{"formula": "rhombohedral Zr6Tc3Ni13Si7", "sg": "No. 160", "xc": "r²SCAN, from the Fermi surface", "direction-averaged plasma frequency [eV]": 1.43}
{"formula": "orthorhombic CaLuAlO4(1 2 1) surface", "sg": "No. 62", "xc": "r²SCAN", "valence band maximum below the vacuum level [eV]": 5.78}
{"formula": "rhombohedral AlTiPN4", "sg": "No. 146", "case": "start: r²SCAN", "xc": "GW (G0W0@r²SCAN)", "theoretical electronic band gap [eV]": 3.62}
{"formula": "monoclinic Y2Si2O7", "sg": "No. 5", "xc": "GGA-PBEsol", "formation energy from the elements [eV atom⁻¹]": -3.23}
{"formula": "hexagonal Hf2TaW3(21-30) surface", "sg": "No. 194", "xc": "r²SCAN", "WF [eV]": 3.88}
{"formula": "hexagonal ZrPt3", "sg": "No. 194", "xc": "r²SCAN", "bulk modulus [GPa]": 240}
{"formula": "K2MgZnAs2", "sg": "Ibam", "xc": "DD-r²SCANH with spin-orbit coupling", "excess of the smallest direct bandgap over the fundamental bandgap at the DD-r2SCANH level [eV]": 0.04}
{"formula": "hexagonal Hf4Pb2C3", "sg": "No. 187", "xc": "r²SCAN", "V/N [Å³/atom]": 17.1}